Q: What does r²SCAN give for a Ga atom (neighbours O at 1.83 and 1.91 Å; H at 1.56 Å; nearest metal Ga at 2.70 Å; 1.12 Å from the defect) at an O vacancy with one H 2.1 Å away (charge 0; as H on metal; the missing O was bonded to 3 Ga; the metals nearest to the vacant site are Ga at 1.1 Å, Ga at 1.8 Å, Ga at 3.0 Å, Ga at 3.5 Å and Ga at 3.7 Å) in amorphous Ga2O3 (remark: not checked against measurements; a learned potential made the glass; this method's Ga and In couplings were 30 to 70% too small in two measured radicals; the isotropic part lacks core polarization; this form is never the stable one in HSE06)?
A: The ⁶⁹Ga isotropic HFC constant is 76.0 MHz, the principal ⁶⁹Ga hyperfine coupling constant of smallest magnitude is 1.0 MHz, the principal ⁶⁹Ga hyperfine coupling constant of intermediate magnitude is -2.0 MHz and the principal value of A(⁶⁹Ga) with the largest magnitude is 229 MHz.

Q: What does LAK on r2SCAN geometries give for a Ga atom (neighbours O at 1.89, 1.91, 1.93, 1.99 and 2.09 Å; nearest metal Ga at 2.94 Å; 4.52 Å from the defect) at an O vacancy holding one H (charge 0; as H on metal; the missing O was bonded to 3 Ga; nearest metals Ga at 1.8 Å, Ga at 2.1 Å, Ga at 2.1 Å, In at 3.2 Å and Ga at 3.4 Å) in amorphous In-Ga oxide (In:Ga = 1:5) (remark: not checked against measurements; a learned potential made the glass; it may ionize in a larger cell; the isotropic part lacks core polarization; this form is never the stable one in HSE06)?
A: The ⁶⁹Ga isotropic HFC constant is 126 MHz, the principal ⁶⁹Ga hyperfine coupling constant of smallest magnitude is 123 MHz, the principal ⁶⁹Ga hyperfine coupling constant of intermediate magnitude is 123 MHz and the principal value of A(⁶⁹Ga) with the largest magnitude is 134 MHz.

Task: estimate the r²SCAN result for a Ga atom (neighbours O at 1.85, 1.92, 1.92, 1.94 and 2.02 Å; nearest metal Ga at 2.88 Å; 4.95 Å from the defect) at an O vacancy with one H 2.3 Å away (charge 0; as H on metal; the missing O was bonded to 3 Ga; the metals nearest to the vacant site are Ga at 1.8 Å, Ga at 2.0 Å, Ga at 2.2 Å, Ga at 3.1 Å and Zn at 3.4 Å) in amorphous Ga-Zn-O with Ga:Zn = 5:1 (remark: not checked against measurements; a learned potential made the glass; this method's Ga and In couplings were 30 to 70% too small in two measured radicals; the isotropic part lacks core polarization; this form is never the stable one in HSE06).
Answer: ⁶⁹Ga isotropic HFC constant 67.7 MHz, principal ⁶⁹Ga hyperfine coupling constant of smallest magnitude 65.7 MHz, principal ⁶⁹Ga hyperfine coupling constant of intermediate magnitude 65.9 MHz and principal value of A(⁶⁹Ga) with the largest magnitude 71.4 MHz

Q: What does LAK on r2SCAN geometries give for a Ga atom (neighbours O at 1.82, 1.87 and 1.89 Å; H at 1.58 Å; nearest metal Zn at 2.86 Å; 1.58 Å from the defect) at an O vacancy with one H 2.0 Å away (charge 0; as H on metal; the missing O was bonded to 2 Ga and 1 Zn; the metals nearest to the vacant site are Ga at 1.6 Å, Zn at 2.1 Å, Ga at 2.3 Å, Ga at 3.1 Å and Zn at 3.1 Å) in amorphous indium gallium zinc oxide with an atomic ratio of In:Ga:Zn = 1:2:1 (remark: not checked against measurements; a learned potential made the glass; the isotropic part lacks core polarization; this form is never the stable one in HSE06)?
A: The ⁶⁹Ga isotropic HFC constant is 59.5 MHz, the principal ⁶⁹Ga hyperfine coupling constant of smallest magnitude is 53.2 MHz, the principal ⁶⁹Ga hyperfine coupling constant of intermediate magnitude is 53.6 MHz and the principal value of A(⁶⁹Ga) with the largest magnitude is 71.8 MHz.

Q: What does LAK on r2SCAN geometries give for the metal with the most spin at an O vacancy holding one H (charge 0; with one electron trapped on metals) in InGaZnO$_{4}$ quenched into the amorphous state at 3 K ps⁻¹ (remark: not checked against measurements; a learned potential made the glass; the isotropic part lacks core polarization; such forms are almost never the stable ones; most sites may ionize in a larger cell; some sites have a separate and much higher structure than the next lower charge's)?
A: The isotropic ⁶⁹Ga hyperfine coupling, mean over 7 sites where that is Ga is 1959 MHz, the lowest isotropic hyperfine coupling of gallium-69 over 7 sites where that is Ga is 1267 MHz, the highest ⁶⁹Ga Fermi-contact hyperfine coupling across 7 sites where that is Ga is 4175 MHz and the 1σ scatter of the gallium-69 isotropic hyperfine interaction over 7 sites where that metal is Ga is 1022 MHz.

Task: estimate the HSE06 on r2SCAN geometries result for a Ga atom (neighbours O at 1.85, 1.86 and 1.88 Å; H at 1.59 Å; nearest metal Ga at 3.04 Å; 1.59 Å from the defect) at an O vacancy with one H 2.7 Å away (charge 0; as H on metal; the missing O was bonded to 2 In and 2 Ga; the metals nearest to the vacant site are In at 1.9 Å, Ga at 2.1 Å, In at 2.2 Å, Ga at 2.5 Å and Ga at 3.6 Å) in amorphous In-Ga-O with In:Ga = 2:1 (remark: not checked against measurements; a learned potential made the glass; this method's Ga and In couplings were 30 to 70% too small in two measured radicals; the isotropic part lacks core polarization; this form is never the stable one in HSE06).
Answer: ⁶⁹Ga isotropic HFC constant 65.5 MHz, principal ⁶⁹Ga hyperfine coupling constant of smallest magnitude 56.2 MHz, principal ⁶⁹Ga hyperfine coupling constant of intermediate magnitude 56.5 MHz and principal value of A(⁶⁹Ga) with the largest magnitude 83.7 MHz

Task: estimate the HSE06 on r2SCAN geometries result for a Ga atom (neighbours O at 1.82, 1.86, 1.88 and 1.93 Å; nearest metal In at 3.10 Å; 3.34 Å from the defect) at an O vacancy holding one H (charge 0; as H on metal; the missing O was bonded to 4 In; nearest metals In at 2.1 Å, In at 2.1 Å, In at 2.1 Å, In at 2.6 Å and In at 2.9 Å) in amorphous indium gallium zinc oxide with an atomic ratio of In:Ga:Zn = 3:2:1 (remark: not checked against measurements; a learned potential made the glass; it may ionize in a larger cell; this method's Ga and In couplings were 30 to 70% too small in two measured radicals; the isotropic part lacks core polarization; this form is never the stable one in HSE06).
Answer: ⁶⁹Ga isotropic HFC constant 26.0 MHz, principal ⁶⁹Ga hyperfine coupling constant of smallest magnitude 24.2 MHz, principal ⁶⁹Ga hyperfine coupling constant of intermediate magnitude 25.4 MHz and principal value of A(⁶⁹Ga) with the largest magnitude 28.3 MHz

Task: estimate the LAK on r2SCAN geometries result for a Ga atom (neighbours O at 1.83, 1.86, 1.87 and 1.88 Å; nearest metal Zn at 3.02 Å; 4.62 Å from the defect) at an O vacancy (charge +1; the missing O was bonded to 2 Ga and 1 Zn; nearest metals Ga at 1.9 Å, Zn at 2.5 Å, Zn at 2.9 Å, Ga at 3.2 Å and Ga at 3.5 Å) in amorphous Ga-Zn-O with Ga:Zn = 2:1 (remark: not checked against measurements; a learned potential made the glass; the isotropic part lacks core polarization; this form is never the stable one in HSE06).
Answer: ⁶⁹Ga isotropic HFC constant 236 MHz, principal ⁶⁹Ga hyperfine coupling constant of smallest magnitude 228 MHz, principal ⁶⁹Ga hyperfine coupling constant of intermediate magnitude 229 MHz and principal value of A(⁶⁹Ga) with the largest magnitude 251 MHz

Task: estimate the LAK on r2SCAN geometries result for a Ga atom (neighbours O at 1.78, 1.82 and 1.83 Å; nearest metal Zn at 2.65 Å; 1.9 Å from the defect) at an O vacancy with one H 4.2 Å away (charge 0; as H on metal; the missing O was bonded to 2 In and 1 Ga; the metals nearest to the vacant site are Ga at 1.9 Å, Zn at 1.9 Å, Zn at 2.3 Å, In at 3.1 Å and Ga at 3.8 Å) in amorphous In-Ga-Zn oxide (In:Ga:Zn = 1:3:2) (remark: not checked against measurements; a learned potential made the glass; the isotropic part lacks core polarization; this form is never the stable one in HSE06).
Answer: ⁶⁹Ga isotropic HFC constant 567 MHz, principal ⁶⁹Ga hyperfine coupling constant of smallest magnitude 523 MHz, principal ⁶⁹Ga hyperfine coupling constant of intermediate magnitude 526 MHz and principal value of A(⁶⁹Ga) with the largest magnitude 653 MHz

Task: estimate the LAK on r2SCAN geometries result for a Ga atom (neighbours O at 1.83, 1.85, 1.85 and 1.92 Å; nearest metal Zn at 2.71 Å; 7.12 Å from the defect) at an O vacancy holding one H (charge 0; as H on metal; the missing O was bonded to 2 Ga and 1 Zn; nearest metals Ga at 1.9 Å, Ga at 2.0 Å, Zn at 3.4 Å, Ga at 3.7 Å and Ga at 3.7 Å) in amorphous Ga-Zn-O with Ga:Zn = 1:1 (remark: not checked against measurements; a learned potential made the glass; the isotropic part lacks core polarization; this form is never the stable one in HSE06).
Answer: ⁶⁹Ga isotropic HFC constant 28.2 MHz, principal ⁶⁹Ga hyperfine coupling constant of smallest magnitude 26.3 MHz, principal ⁶⁹Ga hyperfine coupling constant of intermediate magnitude 26.7 MHz and principal value of A(⁶⁹Ga) with the largest magnitude 31.5 MHz